DFT results

GaInSb2 (space group Pm) by MACE-MPA-0 (machine-learned potential) => energy difference ΔE with respect to the Cm arrangement having 58% dissimilar-atom pairs 2.878 meV per atom
Zn2Mg2S3Se (space group P1), ordering with P1 symmetry, 67% of pairs unlike by r²SCAN => energy difference ΔE with respect to the Cm arrangement having 58% dissimilar-atom pairs 11.22 meV per atom